formula, system, method, remark, apparent activation energy relative to the gas-phase reactant [eV]
reaction Ir(C2H4)2(acac)* → Ir(C2H4)(acac)* + C2H4* on Ir(211) precovered with 2.2 B per nm², "1.82 nm² cell, acac: acetylacetonate", optB88-vdW//rev-vdW-DF2, the same calculation in rev-vdW-DF2 missed its lab check on clean surfaces' barriers; DFT didn't follow the whole path, -2.88